1. FrInTe$_{2}$ (P6$_{3}$/mmc, #194): rVV10 cell volume per atom 39.8 Å3/atom
2. CaCdO$_{2}$ (P3$_{1}$21, #152): PBEsol cell volume per atom 16.0 Å3/atom